isolated Au adatom on Mg(0001) at an A step (square microfacet) | transition-state theory on RPBE with r2SCAN+rVV10's prefactor (remark: the same calculation in r2SCAN+rVV10 missed its lab check on barriers; the adatom is metastable, as it's lower once it enters or rearranges the surface; only a scale, as the barrier is under 3 kT) | Γ_hop per path on the terrace at 25 °C 1e+11 s⁻¹ | Γ_hop per path on the terrace at 100 °C 1.5e+11 s⁻¹ | Γ_hop per path on the terrace at 250 °C 2.5e+11 s⁻¹ | Γ_hop per path on the terrace at 400 °C 3.3e+11 s⁻¹
N/CoSi(100) (Co–Si-terminated surface), 1.3 N atoms/nm², most stable site | rev-vdW-DF2 (remark: this method missed its lab check on pure metals; the clean slab may be magnetic) | N chemisorption energy (gas ref. NH₃ − 3/2 H₂, exothermic negative) 0.79 eV
the aqueous equilibrium [In(C4H4O6)(H2O)4]⁺ + H2O ⇌ [In(C4H4O6)(OH)(H2O)4] + H⁺, ligand, in any protonation state: L-tartrate | r2SCAN-D4/SMD//B3LYP-D4 with no outer waters and a literature proton hydration energy (remark: the same calculation in ωB97M-V/SMD missed its lab check; the method's mean absolute error on like measurements is 4.0 log units) | pK_a at 25 °C 1.0
GaP in F-43m, P PKA, bonded to 4 Ga, 144-atom cell at 0 K, kicked about 3° off [100], 52° from pointing at a bonded neighbour, on a line that passes 1.8 Å from the Ga atom 4.2 Å ahead, one trajectory after a recoil of 13.1 eV | r2SCAN molecular dynamics | distance between the recoiling atom and its original site 433.37 fs into the recoil 4.41 Å | distance between the recoiling atom and its original site 652.5 fs into the recoil 4.08 Å
GaAs in F-43m, interstitial F at the core of the 30° Shockley partial dislocation with Ga core atoms, Burgers vector 1/6⟨112⟩, line along ⟨110⟩, glide plane (111), core structure: glide set, with its core atoms paired along the line, one defect per 16.0 Å of line | HSE06 on r2SCAN geometries (remark: not checked against measurements) | stable q (core site, E_F − E_V = E_g/2) 1 e | equilibrium charge state q in the bulk for E_F = E_VBM + E_g/2 -1 e | Fermi level above the bulk VBM at which the defect in the bulk changes between charge states +1 and -1 0.23 eV
bare Rh(111), ordered monolayer of the thiol C12H10S (R-SH → RS* + ½ H2, R = biphenyl-4-yl) | rev-vdW-DF2 (remark: not checked against measurements; a small difference, which magnifies errors) | ΔE_rxn per additional molecule for a coverage change from 3.22 to 4.02 nm⁻² (exothermic if negative) -2.3 eV | ΔE_rxn per additional molecule for a coverage change from 4.02 to 4.60 nm⁻² (exothermic if negative) -1.0 eV
amorphous gallium-zinc oxide (1:1 Ga:Zn), Ga atom (bonded to 4 O; 3.65 Å from the defect) at an O vacancy holding one H (charge +1; as H on metal; the missing O was bonded to 1 Ga and 3 Zn; nearest metals Zn at 2.0 Å, Zn at 2.0 Å, Ga at 2.1 Å, Zn at 2.1 Å and Ga at 3.2 Å) | LAK on r2SCAN geometries (remark: such values missed their lab check; a learned potential made the glass) | gallium-71 quadrupolar coupling C_Q 22.4 MHz
2H-MoTe2 in P63/mmc, Be on Mo's site | DD-RSH-CAM (remark: a charge may not be stable) | maximum stable charge state, q_max 1 e | minimum stable charge q_min -2 e
reaction Ti(N(CH3)2)2Cl2* → Ti(CH3NCH2)(N(CH3)2)Cl2* + H* on Si-terminated C54-TiSi2(111) precovered with 3.7 N(CH3)2 per nm², 1.36 nm² cell | harmonic transition-state theory on RPBE//rev-vdW-DF2 (remark: may be too fast, as any rise to the separated fragments isn't counted; the reactant is unbound in this method, so this means little) | log10(k_f/s⁻¹) at 200 °C -6.4 | log10(k_f/s⁻¹) at 300 °C -3.1 | log10(k_f/s⁻¹) at 400 °C -0.8
amorphous Ga-Zn oxide (Ga:Zn = 2:1), Ga atom (bonded to 4 O at 1.80 to 1.90 Å), defect-free, quenched sample 7 | HSE06 on r2SCAN geometries (remark: such values missed their lab check; a learned potential made the glass) | gallium-71 quadrupolar coupling C_Q -13.8 MHz
amorphous indium-zinc oxide (1:2 In:Zn), Zn atom (neighbours O at 1.91, 1.96, 2.01 and 2.01 Å; nearest metal In at 2.86 Å; 2.46 Å from the defect) at interstitial H (charge +1; as a hydroxyl; nearest metals Zn at 2.4 Å, Zn at 2.5 Å, Zn at 2.6 Å, In at 2.7 Å and Zn at 3.0 Å) | r2SCAN ΔSCF (remark: not checked against measurements; a learned potential made the glass; without the cell's charged background, about 0.2 eV higher per unit of positive charge) | Zn 2p XPS binding energy shift vs. the mean over Zn atoms in the defect-free film 0.10 eV
Au(111) (clean surface), Cl atom (bonded to 3 Au of the surface) of the adsorbed product of the step SiH2Cl2 → SiH2Cl* + Cl*, coverage 0.86 per nm² | RPBE ΔSCF on r2SCAN+rVV10 geometries (remark: its lab check passed, but had no case like this; the real surface's full reconstruction is left out; the product may have lower forms) | Cl 2p3/2 binding energy (referenced to the Fermi level, calibrated to one measured line) 197.51 eV